compound & symmetry & system & theory & remark & surface energy σ [J/m^2] \\
\hline
Mn1 Mo1 & Cmmm, orthorhombic & (010) slab, slab thickness = 6.4 Å & MACE-MPA-0 (machine-learned potential) & - & 2.55 \\
rammelsbergite (NiAs2) & Pnnm & (100) surface, 11.8 Å film & DFT (PBE) & doubtful: it includes the strain energy of another functional's geometry & 1.19 \\
2H delafossite copper gallium oxide & - & (11-20) slab, slab thickness = 4.5 Å & PBE+U & doubtful: it includes the strain energy of another functional's geometry & 1.06 \\
Na6 Si1 Te1 & P-6m2, hexagonal & (11-20) slab, slab thickness = 13.3 Å & PET-OMat-S (machine-learned potential) & - & 0.25 \\
Pt1 Ru1 & P-6m2, hexagonal & (11-20) slab, slab thickness = 5.5 Å & DFT (PBEsol) & - & 2.79 \\
SnCd2Te3 & I4/mmm & (100) surface, 8.8 Å film & DFT (PBE) & - & 0.19 \\
ordered GeS0.5Te0.5 & Cm, monoclinic & (010) slab, slab thickness = 4.0 Å & SevenNet-0 (machine-learned potential) & - & 0.17 \\
O1 Ti2 Zr1 & Cmmm, orthorhombic & (100) slab, slab thickness = 11.7 Å & DFT (PBEsol) & doubtful: it includes the strain energy of another functional's geometry & 1.99 \\